First-principles data

With r2SCAN+rVV10, we obtain for the etch step *Al + *NH2 + HCl(g) → *Al-Cl + NH3(g) (HCl turning NH2 into NH3) on AlN(0001) with a mixed 3:1 NH2:NH3 termination covering all outermost Al atoms (periodic slab with a lateral area of 1.00 nm²) (remark: not checked against measurements; a higher saddle may lie on the way; a lower path may exist; the polar slab has an unscreened field; the saddle covers only a later part of the step; the saddle may be that of another motion) a forward barrier from the starting geometry of the path of 1.32 eV and a ΔETS vs. isolated reactants of 0.35 eV.
With B2GP-PLYP-D3(BJ)//ωB97X-D3(BJ), we obtain for the gas-phase dissociation NbEtCl4 → NbCl4 + C2H5 (remark: not checked against measurements) a bond dissociation energy at 0 K of 1.67 eV.
With PBEsol on HSE06 geometries, we obtain for a Si dangling bond (backed by three Si, a model of the Pb1 centre) (charge +1; 1.4 Å into the Si from the interface; nearest its centre are Si at 0.0 Å, Si at 2.3 Å and Si at 2.3 Å) in a stack of model 3 of the SiO2/Si(001) interface (remark: atoms' shifts narrowly missed their lab check; one small model of the interface) an initial-state Si 2p binding-energy shift caused by the defect (mean over 2 atoms 3.9 Å from the defect's centre, the 3rd highest in value of 3 sorts there) of 0.28 eV, a defect-induced Si 2p XPS binding energy shift in the initial-state approximation for an atom located 3.9 Å from the center of the defect, ranked 2nd of the 3 types there in descending order of value of 0.33 eV and an initial-state contribution to the defect-induced Si 2p binding-energy shift ΔEB of an individual atom 3.9 Å from the defect center (algebraically largest of 3 distinct shifts at that distance) of 0.41 eV.
With r2SCAN+rVV10//rev-vdW-DF2, we obtain for the reaction HCl* → Cl* + H* on Si-terminated CoSi2(111) precovered with 10.8 O per nm² (simulation cell of 1.12 nm² in the surface plane) (remark: the same calculation in rev-vdW-DF2 missed its lab check on clean surfaces' barriers; the layer has a lower arrangement that the search missed; the surface itself rearranges; the layer rearranges into a lower form than its reference; may include a further rebuilding of the surface; only an estimate, as no saddle converged; a reactant or product has no intact minimum) an apparent activation energy relative to the gas-phase reactant of -0.25 eV and a change in apparent activation energy relative to the clean surface, both measured from the gas phase of -0.25 eV.
With ωB97M-V//ωB97X-D3(BJ), we obtain for removal of one neutral chlorine atom from gaseous IrO2Cl⁻ to leave IrO2⁻ (remark: not checked against measurements) a 0 K dissociation energy of 2.60 eV.
Calculations on the reaction Zn (adatom) + Al (top layer) → Zn (top layer) + Al (adatom) (incorporation of an adatom) on AlN(11-20) surface without adsorbates (1.07 nm² slab cell) with HSE06-D3(BJ)//r2SCAN+rVV10 (remark: not checked against measurements) yield a ΔE_inc (negative if favourable) of 1.95 eV.
With r2SCAN, we obtain for substitutional Cl on the O site in amorphous In-Zn-O (In:Zn = 2:1) (charge +1, as a chloride ion, with Cl bonded to In at 2.62 Å, In at 2.65 Å, In at 2.72 Å, In at 2.90 Å) (remark: a learned potential made the glass) a highest harmonic wavenumber of the defect with the host atoms frozen of 261 cm-1 and a net Bader charge of that chlorine atom of -0.68 e.
Calculations on a V_Si center in zinc-blende Si0.5Ge0.5 (an ordered alloy, charge -2, spin 1, about C3v symmetry, nucleus: Ge with 4 Si at 2.40 to 2.42 Å, 4.12 Å from the atom with the most spin, mean of 6 alike) with DD-PBE0 on HSE06 geometries (remark: the ground state is unsure; the isotropic part lacks core polarization) yield a ⁷³Ge Fermi contact hyperfine interaction of -4.25 MHz and an anisotropic ⁷³Ge hyperfine coupling constant b (A∥ = a + 2b) of -0.89 MHz.
Calculations on the Co(PF3)2* fragmentation step giving Co(PF3)* + PF3* on a CoAl(110) slab with an Al/Co mixed termination with harmonic transition-state theory on optB88-vdW//rev-vdW-DF2 (remark: the same calculation in rev-vdW-DF2 missed its lab check on barriers; an earlier saddle may be higher; the saddle is mainly another motion than the bond's breaking) yield a decadic logarithm of the forward rate coefficient in s⁻¹ at 200 °C of 9.9, a decadic logarithm of the forward rate coefficient in s⁻¹ at 300 °C of 10.4, a decadic logarithm of the forward rate coefficient in s⁻¹ at 400 °C of 10.7 and a log₁₀(k_−1/s⁻¹), reverse step, per site with θ = 1 for each reacting adsorbate, T = 300 °C of 7.5.
Calculations on interstitial H near the interface of amorphous Al2O3 on amorphous InGa3Zn2O8 (4.0 Å into the amorphous InGa3Zn2O8 from interface 1, bonded to 1 O at charge +1, bonded to 1 Ga + 1 Zn at charge -1, Fermi level at the VBM of amorphous InGa3Zn2O8, against H2 molecules) with HSE06 (remark: one site in one model; not checked against measurements) yield a ΔHf (q = +1) of -3.31 eV.
With RPBE//rev-vdW-DF2, we obtain for Cl atom transfer from adsorbed Al(C2H5)Cl to the Al-terminated RuAl(100) surface, leaving Al(C2H5)* a barrier height from the adsorbed reactant to the transition state of 0.53 eV.
Calculations on the Cl-doped Σ3 (111)[1-10] coherent twin grain boundary of fcc Ir (taking the place of iridium atoms, 1.3 solute atoms per square nanometre) with PBEsol + spin-orbit coupling + Landauer transport (remark: the same calculation in r2SCAN missed its lab check on pure metals' clean boundaries; may not be converged) yield a change in specific resistance relative to the clean grain boundary of 0.105 fΩ m², an ASR (area-specific resistance) of 0.243 fΩ m², an average reflection probability R of 30.6 % and a G/A (Landauer) of 1.259 ×10¹⁵ S/m².
Calculations on a Si atom (bonded to 3 H, and to 3 Mo of the surface) of intact adsorbed Si2H6 on bare Mo(110) (coverage 0.89 per nm²) with PBEsol ΔSCF on r2SCAN+rVV10 geometries (remark: its lab check passed, but had no case like this; partly dissociated, with a bond stretched by over 18%; at best metastable, as a reacted form is lower) yield a Si 2p3/2 core-electron binding energy (CEBE) from EF on a scale anchored to one measured line of 99.92 eV.
With optB88-vdW//rev-vdW-DF2, we obtain for the reaction Pt(CH3)(cod)* → Pt(CH3)* + cod* on Si-terminated PtSi(011) (axes b < a < c) (cod: 1,5-cyclooctadiene) (remark: the same calculation in rev-vdW-DF2 missed its lab check; a much lower path may exist; DFT didn't follow the whole path) a barrier height from the adsorbed reactant to the transition state of 1.30 eV.
Calculations on an isolated neutral Cu–Br atom pair (lowest state found, referenced to the free atoms) with scalar-relativistic LDA (remark: not checked against measurements) yield an interaction energy at a separation of 2 Å of -3.969 eV.
With HSE06 on r2SCAN+rVV10 geometries, we obtain for polar orthorhombic (Pca21) Hf0.5Zr0.5O2 with Mg on 3.12% of the cation sites and compensating vacancies on 1.56% of the O sites (on a (001) polar-phase template at -1% epitaxial strain, in its own energetically favored orientation, one Zr16Hf15MgO63 quasirandom configuration) (remark: not checked against measurements) an offset of the highest occupied level from that of the polar Pca2_1 film, aligned at the anions of 0.00 eV and an E_CBM − E_CBM(polar Pca21 film), aligned at the anions of 0.00 eV.
Calculations on a Ge dangling bond (backed by two Ge and one Si) near the interface of SiO2 on relaxed Si0.25Ge0.75(001) (0.5 Å into the Si0.25Ge0.75 from interface 2) with HSE06 (remark: one site in one model) yield a spin-only total magnetic moment of the supercell, charge state +1 of 0.00 Bohr magnetons, a nearest-neighbor distance of the Ge atom, to Si, charge state +1 of 2.347 Å and an atomic charge of Ge in the intrinsic atomic orbital basis, charge state +1 of 0.22 e.
Calculations on an isolated neutral Kr–Tc atom pair (lowest state found, referenced to the free atoms) with scalar-relativistic r2SCAN (remark: not checked against measurements; r2SCAN's free Tc atom has a configuration that isn't the lowest in CCSD(T)) yield an interaction energy at a separation of 1 Å of 192.9 eV, an interaction energy at a separation of 1.1 Å of 124.4 eV, an interaction energy at a separation of 1.2 Å of 81.56 eV, an interaction energy at a separation of 1.3 Å of 54.04 eV, an interaction energy at a separation of 1.4 Å of 35.91 eV and an interaction energy at a separation of 1.5 Å of 24.02 eV.
Calculations on the reaction Al-O + HCl → Al-Cl + H-O of one molecule with one Al-O bond in amorphous Al2O3 (at one 1.77 Å bond picked as typical, with the attacked Al bonded to 5 O, and the leaving O to 3 Al at angles of 130° and 134° to the bond) with r2SCAN on r2SCAN+rVV10 geometries (remark: the same calculation in r2SCAN+rVV10 missed its lab check on reaction energies; a learned potential made the glass; other bonds change too; the search is unsure in glasses with a metal; the molecule falls apart with no barrier; the attacked bond doesn't fully break; counted from a lower form of the glass) yield a net reaction energy E_rxn (reference: molecule in vacuum and empty glass matrix, negative values favorable) of 2.44 eV.
With r2SCAN+rVV10, we obtain for the reaction Si-N + NH3 → Si-NH2 + H-N of one molecule with one Si-N bond in non-crystalline Si2N2O (prior to adsorption, one representative bond of length 1.75 Å between the Si to be attacked (bound to 4 N) and the leaving N (bound to 3 Si, at 90° and 151° to the bond)) (remark: a learned potential made the glass) an atoms-in-molecules (AIM) charge on the Si undergoing attack of 3.11 e and a partial charge (Bader) on the leaving N of -2.29 e.
With ωB97M-V//ωB97X-D3(BJ), we obtain for the reaction Co(CO)2⁺(g) → Co(CO)⁺(g) + CO(g) (remark: not checked against measurements; unsure, as CCSD(T) disagrees) a 0 K dissociation energy of 1.56 eV.
With a collision-limit estimate on PBE0-D3(BJ), we obtain for the gas-phase reaction TiCpF3 → TiCpF2 + F (remark: not checked against measurements) a log₁₀ of the upper-bound high-pressure-limit rate coefficient in s⁻¹ at 200 °C of -36.8, a log₁₀ of the upper-bound high-pressure-limit rate coefficient in s⁻¹ at 300 °C of -27.1 and a log₁₀ of the upper-bound high-pressure-limit rate coefficient in s⁻¹ at 400 °C of -20.4.
Calculations on the aqueous oxidation of the Si-H bond of Si(SiH3)(CH3)(OH)-H (a cluster model of silicon with carbon) by H2O2 (3 additional explicit water molecules, 1 M etchant, stepwise oxidation) with ωB97M-V/C-PCM//B3LYP-D4 (remark: this method missed its lab check; in ωB97M-V/SMD it lies below a neighboring minimum, so is no barrier from that side) yield a Gibbs free energy of the first transition state (Si-O bond formation and 2 H transfers) relative to the separated reactants at 25 °C of 96.6 kJ/mol.
With rev-vdW-DF2, we obtain for the H2O adsorbate on the Al/Ni-terminated NiAl(110) facet a minimum adsorbate–surface O–Al distance of 2.08 Å and an internal O-H bond length of the adsorbate of 0.98 Å.
Calculations on the gas-phase insertion Al(CH3CH(CH3)O)(CH3)2 + SiCl2 → Al(CH3CH(CH3)O)(SiCl2CH3)(CH3) with PW6B95-D3(BJ)//ωB97X-D3(BJ) yield a ΔHr(T = 298 K) of -155.1 kJ/mol.
With r2SCAN+rVV10, we obtain for the reaction [C6H5N]H* + MoCl5 → [C6H5N]MoCl4* + HCl at a full inhibitor layer of aniline (bound by aniline → C6H6N* + H*; 1.7 per nm²), less one molecule per cell, on bare amorphous HfO2 (1.19 nm² cell) (remark: not checked against measurements; one patch of a glass that a learned potential made; other bonds change too; the reference layer relaxed to a lower form) a reaction energy from the separated reactants to the adsorbed products of -3.27 eV and a reaction energy to the fully separated products, referenced to the separated reactants of -2.18 eV.
With HSE06 ΔSCF on r2SCAN geometries, we obtain for an In atom (with a share of the trapped electrons; neighbours O at 2.12, 2.14, 2.23 and 2.33 Å; nearest metal Zn at 2.57 Å; 2.33 Å from the defect) at interstitial H (charge -1; as a hydroxyl; nearest metals In at 2.3 Å, Zn at 2.4 Å, In at 2.6 Å, In at 2.7 Å and In at 3.4 Å) in In-Ga-Zn oxide (amorphous, 4:1:1 metal atomic ratio) (remark: not checked against measurements; a learned potential made the glass; it may ionize in a larger cell; metals trap two of the electrons, and in HSE06 such forms are almost never as stable as charge +1; includes a lasting rearrangement of the glass; without the cell's charged background, about 0.2 eV higher per unit of positive charge) an In 3d core-level shift (CLS) from the mean In binding energy in the pristine film of -0.86 eV.
Calculations on the reaction SiCl2(g) → SiCl2* (addition to dangling bonds; the Si atom bridges the two sites) at two neighbouring atoms of a step's edge (bare C and bare C) on stepped (0001) surface of 4H-SiC (bilayer step height), all other surface sites capped by H (2.62 nm² slab cell) with RPBE//r2SCAN+rVV10 (remark: not checked against measurements; other bonds change too) yield a reaction energy with the separated reactants as the zero of energy, to the product of -1.68 eV.
With r2SCAN, we obtain for a Zn atom (bonded to 4 O at 1.88 to 2.07 Å) in In-Ga-Zn oxide (amorphous, 2:1:1 metal atomic ratio) (undefected host, quenched structure no. 5) (remark: such values missed their lab check; a learned potential made the glass) a ⁶⁷Zn quadrupolar coupling constant C_Q of -25.1 MHz and an EFG asymmetry parameter η of 0.40.
With r2SCAN+rVV10, we obtain for single K atom on freestanding 1H-WS2 monolayer with an S divacancy formed by removing the top and bottom S atoms of one column (as adsorbed, periodic sheet model with 79 atoms) an E_HOMO vs. vacuum level on the side with the atom of -4.19 eV and an energy of the lowest unoccupied state referenced to the atom-side vacuum level of -3.74 eV.
With harmonic transition-state theory on optB88-vdW//rev-vdW-DF2, we obtain for the reaction C2* → 2 C* on Ru(0001) precovered with 11.8 F per nm² (simulation cell of 1.02 nm² in the surface plane) (remark: the same calculation in rev-vdW-DF2 missed its lab check on clean surfaces' barriers; the barrier may be too high, as the path starts above the reactants' lowest state) a log₁₀(k_−1/s⁻¹), reverse step, per site with θ = 1 for each reacting adsorbate, T = 300 °C of -2.9.
With HSE06, we obtain for a N_Se center in α-germanium selenide in Pnma, orthorhombic a r_min(N–Ge), charge state q = +1 of 1.77 Å, an off-center displacement of N (charge state +1) of 0.52 Å, a r_min(N–Ge), charge state q = 0 of 1.86 Å, an off-center displacement of N (charge state 0) of 0.53 Å, a r_min(N–Ge), charge state q = -1 of 1.90 Å and an off-center displacement of N (charge state -1) of 0.52 Å.